| Compound | Space group | Case | Functional | Remark | Result |
|---|---|---|---|---|---|
| Cl + SiH(CH3)3 → HCl + Si(CH3)3 (abstraction, gas phase) | - | - | PW6B95-D3(BJ)//ωB97X-D3(BJ) | - | reaction enthalpy ΔHr (298 K) -39.9 kJ/mol |
| 4H-carborundum | - | Ta_i defect, 4H polytype, charge +2, spin 1/2, about Cs symmetry, nucleus: C with 4 Si at 1.84 to 1.89 Å, 3.96 Å from the atom with the most spin, mean of 2 alike | DFT-HSE06 | - | ¹³C hyperfine tensor eigenvalue with the smallest absolute value 16.1 MHz; A(¹³C) principal value (second largest in magnitude) 16.2 MHz; principal ¹³C hyperfine coupling constant of largest magnitude 20.3 MHz; core-polarization correction to the ¹³C Fermi-contact hyperfine coupling -0.97 MHz |
| anatase titania | I4_1/amd, no. 141 | Au_i defect, most stable configuration on the diffusion path | DFT-PBEsol | not checked against measurements | relaxation volume for q = +1, EF at the VBM 11.5 Å3; relaxation volume in charge state +1 with the Fermi level at the conduction band minimum 10.3 Å3 |
| non-crystalline In-Ga oxide of metal composition In:Ga = 3:1 | - | In atom (bonded to 6 O at 2.08 to 2.48 Å), sample 7, generated by quenching, no defect introduced | DFT-r2SCAN | such values missed their lab check, which had only other elements; a learned potential made the glass | ¹¹⁵In quadrupole coupling C_Q (eQV_zz/h) 268 MHz; EFG asymmetry parameter η 0.88 |
| SiO2 on (001) silicon (model 3) | - | O atom (bonded to 2 Si at 1.61 to 1.62 Å with an angle of 155°; 4.1 Å from the defect's centre; 0.3 Å into the amorphous SiO2 from the interface) at a Si vacancy with added 3 H (charge 0; spin moment 1 μB; 3.3 Å into the Si from the interface) in a stack | r2SCAN ΔSCF on HSE06 geometries | atoms' shifts narrowly missed their lab check; one small model of the interface; the mean of any spin-split line | O 1s chemical shift from the average binding energy in the bulk-like region of the amorphous SiO2 in the absence of the defect -0.97 eV |
| non-crystalline Ga-Zn oxide of metal composition Ga:Zn = 1:2 | - | O atom (bonded to 1 Ga and 3 Zn; 2.95 Å from the defect) at an O vacancy (charge +2; the missing O was bonded to 1 Ga and 3 Zn; nearest metals Zn at 2.3 Å, Zn at 2.8 Å, Zn at 3.3 Å, Zn at 3.3 Å and Zn at 3.6 Å) | DFT-r2SCAN | such values missed their lab check; a learned potential made the glass; includes a lasting rearrangement of the glass | NQCC C_Q for ¹⁷O -1.79 MHz; EFG asymmetry parameter η 0.59 |
| rutile stannic oxide | - | Al_Sn-Ga_Sn, charge -1, spin 1/2, about Cs symmetry, nucleus: Sn with 6 O at 2.06 to 2.10 Å, 3.69 Å from the atom with the most spin | DFT-HSE06 | the isotropic part lacks core polarization | isotropic component of the tin-119 hyperfine tensor 14.9 MHz; anisotropic part (A∥ − a)/2 of the ¹¹⁹Sn hyperfine interaction -0.44 MHz |
| hexagonal Ti (titanium) | P6_3/mmc, no. 194 | isolated [10-10] wire in vacuum, 1.02 nm in diameter,, periodic cell containing 24 atoms | DFT-r2SCAN | this method missed its lab check on elements' work functions; magnetic here, unlike the bulk, perhaps spuriously | Φ 3.45 eV |
| LaF3(0001) facet | - | ligand transfer F* + BCl3 → Cl* + BFCl2, which hands Cl to a top La atom (originally bonded to 9 F; already with 2 Cl in place of as many F), periodic surface cell, 1.33 nm² in area | rev-vdW-DF2//r2SCAN+rVV10 | not checked against measurements; other bonds change too | energy of the separated products relative to the most strongly bound state found 0.97 eV |
| diamond(001) (2×1), H-covered apart from the site | - | reaction BH2* → BH* + H* (decomposition of an adsorbed fragment; the group's H moves to a surface C atom that is bonded to its site) at the two atoms of one dimer (C-BH2 and bare C), slab model with a 1.01 nm² lateral cell | ωB97M-V//r2SCAN+rVV10 | not checked against measurements; other bonds change too; the surface rearranged as it relaxed | ΔE_rxn 0.24 eV |
| amorphous In-Ga oxide (In:Ga = 2:1) | - | O atom (bonded to 3 In and 1 Ga; 2.71 Å from the defect) at interstitial H (charge -1; as H on metal; nearest metals Ga at 1.7 Å, In at 2.2 Å, In at 2.8 Å, Ga at 2.9 Å and Ga at 3.1 Å) | DFT-r2SCAN | such values missed their lab check; a learned potential made the glass; the structure isn't a minimum in HSE06; usually not the lowest form at this charge | NQCC C_Q for ¹⁷O -3.19 MHz; EFG asymmetry parameter η 0.67 |
| reaction CNH2* → NH2* + C* on Al/Cu-terminated η2-CuAl(001) (axes b < c < a) | - | - | harmonic transition-state theory on optB88-vdW//rev-vdW-DF2 | the same calculation in rev-vdW-DF2 missed its lab check on barriers | log10(kf/s⁻¹) at 200 °C 6.7; log10(kf/s⁻¹) at 300 °C 8.0; log10(kf/s⁻¹) at 400 °C 8.9; log₁₀(k_−1/s⁻¹), reverse step, per site with θ = 1 for each reacting adsorbate, T = 300 °C -1.3 |